Calculated properties

formula  symmetry  method  E_f [eV/atom]
Rb3K5H8  R-3m, No. 166  DFT-r2SCAN  -0.27